First-principles data

optB86b-vdW predicts that 4 layers of GaSe stacked AbbA CaaC AbbA BaaB (anion sites in capitals) (sites lettered from the bottom, anions in capitals) (remark: not checked against measurements; sensitive to the choice of valence shells) has an out-of-plane distance between the interfacial atomic planes of layers 1 and 2 from the bottom of 3.212 Å, an out-of-plane distance between the interfacial atomic planes of layers 2 and 3 from the bottom of 3.209 Å and an out-of-plane distance between the interfacial atomic planes of layers 3 and 4 from the bottom of 3.245 Å.